With r²SCAN, we obtain for In$_{2}$TeSe$_{2}$ (I4$_{1}$md, tetragonal) a mean atomic volume of 35.3 Å³ per atom.

With r²SCAN, we obtain for ScCoAl (Cmcm) a K$_{0}$ of 113 GPa.